Relaxed structures from a DFT study of Cu on Zn's site next to Li on Zn's site in ZnO (P63mc)

They can include metastable forms, forms that only their symmetry keeps from distorting, and reference structures, such as a clean host or a free molecule. Many lattices were held, and may come from another functional. Learned potentials proposed many of the starting structures, and made any amorphous part.

A supercell with the defect (1 Cu, 1 Li, 70 O and 68 Zn atoms, net moment 2 μB), relaxed in HSE06:
140
Lattice="0 11.2078 -5.2115 8.0885 -8.4059 -5.2115 -8.0885 -8.4059 -5.2115" pbc="T T T"
O -0.003 -9.351 -13.65
O 0.01 -3.744 -13.664
Zn -0.002 -7.48 -13.025
Zn -1.572 -4.654 -13.033
Li 1.62 -4.604 -13.02
Zn -3.225 -1.874 -13.036
Zn 0.016 -1.912 -13.036
Zn 3.22 -1.912 -13.036
O 0.005 -13.08 -11.061
O 0.006 -7.475 -11.06
O 3.232 -7.476 -11.059
O 1.619 -4.682 -11.073
O -3.252 -1.846 -11.051
O -1.617 -10.276 -11.039
O 1.618 -10.276 -11.044
O -3.229 -7.478 -11.049
O -1.625 -4.666 -11.05
O -0.005 -1.862 -11.047
O 3.242 -1.862 -11.048
O -1.652 0.937 -11.046
O 1.618 0.938 -11.045
O 4.889 0.938 -11.046
O -4.951 0.969 -11.006
Zn 0.035 -3.756 -10.461
Zn 3.202 -3.755 -10.461
Zn 0.008 -14.935 -10.384
Zn -1.609 -12.15 -10.418
Zn 1.617 -12.146 -10.415
Zn 0.003 -9.338 -10.418
Zn -1.61 -6.53 -10.431
Zn 1.619 -6.501 -10.438
Zn -3.231 -3.728 -10.43
Zn -4.866 -0.951 -10.402
Zn -1.615 -0.941 -10.422
Zn 1.618 -0.942 -10.429
Zn 4.851 -0.94 -10.422
Cu -6.469 1.93 -10.397
Zn -3.237 1.891 -10.407
Zn -0.009 1.863 -10.429
Zn 3.245 1.863 -10.429
Zn 6.474 1.894 -10.408
O -6.467 1.765 -8.556
O -4.848 -6.532 -8.465
O -6.471 -3.736 -8.453
O -0.001 -3.738 -8.456
O 3.237 -3.736 -8.455
O -4.863 4.662 -8.454
O 1.618 4.668 -8.451
O -1.611 -12.145 -8.44
O 1.618 -12.138 -8.441
O -3.249 -9.347 -8.424
O -0.004 -9.34 -8.438
O 3.239 -9.34 -8.438
O -1.618 -6.541 -8.449
O 1.618 -6.543 -8.444
O 4.853 -6.54 -8.45
O -3.234 -3.736 -8.449
O 6.47 -3.734 -8.45
O -4.848 -0.948 -8.438
O -1.619 -0.935 -8.442
O 1.618 -0.935 -8.444
O 4.856 -0.934 -8.443
O -3.242 1.863 -8.444
O -0.005 1.865 -8.449
O 3.242 1.865 -8.449
O 6.48 1.863 -8.445
O -1.624 4.667 -8.446
O 4.86 4.666 -8.446
Zn -4.871 -10.267 -7.832
Zn -1.616 -10.283 -7.82
Zn 1.618 -10.28 -7.817
Zn 4.852 -10.283 -7.82
Zn -3.237 -7.465 -7.824
Zn 0.001 -7.47 -7.819
Zn 3.234 -7.47 -7.819
Zn -4.852 -4.668 -7.823
Zn -1.612 -4.669 -7.827
Zn 1.618 -4.668 -7.833
Zn 4.848 -4.668 -7.827
Zn -6.471 -1.876 -7.807
Zn -3.227 -1.877 -7.806
Zn 0 -1.876 -7.829
Zn 3.237 -1.876 -7.828
Zn 6.464 -1.874 -7.807
Zn -4.846 0.923 -7.812
Zn -1.621 0.933 -7.817
Zn 1.619 0.934 -7.831
Zn 4.858 0.933 -7.817
Zn -0.008 3.737 -7.829
Zn 3.243 3.737 -7.829
Zn -3.281 3.752 -7.821
Zn -1.628 6.533 -7.825
Zn 1.618 6.529 -7.825
O -6.475 -7.488 -5.888
O -3.254 -7.474 -5.847
O -0.009 -7.475 -5.837
O 3.243 -7.475 -5.837
O 6.486 -7.472 -5.848
O -4.86 -4.676 -5.849
O -1.621 -4.672 -5.84
O 1.618 -4.671 -5.839
O 4.856 -4.671 -5.84
O -3.235 -1.872 -5.827
O -0.003 -1.872 -5.839
O 3.239 -1.871 -5.839
O -1.624 0.928 -5.837
O 1.618 0.94 -5.847
O -3.227 3.742 -5.838
O -0.002 3.744 -5.849
O 3.238 3.744 -5.848
O 1.618 6.541 -5.843
O -1.598 6.562 -5.84
O 0.1 9.381 -5.798
Zn -4.866 -6.532 -5.173
Zn -1.631 -6.54 -5.212
Zn 1.617 -6.544 -5.222
Zn 4.863 -6.539 -5.212
Zn -3.245 -3.746 -5.206
Zn -0.003 -3.741 -5.214
Zn 3.237 -3.74 -5.213
Zn -4.855 -0.933 -5.206
Zn -1.618 -0.937 -5.206
Zn 1.618 -0.932 -5.239
Zn 4.853 -0.937 -5.205
Zn -3.241 1.877 -5.219
Zn -0.007 1.875 -5.233
Zn 3.242 1.874 -5.232
Zn -1.621 4.68 -5.219
Zn 1.618 4.663 -5.219
Zn 0.015 7.46 -5.193
O -0.006 1.875 -3.254
O -3.242 -3.739 -3.228
O 0.001 -3.726 -3.219
O 3.235 -3.726 -3.219
O -1.604 -0.94 -3.214
O 1.618 -0.925 -3.248
Zn 1.616 0.957 -2.654
Zn 0.018 -1.86 -2.624
Zn -1.617 0.942 -2.613
Zn -0.002 3.738 -2.611
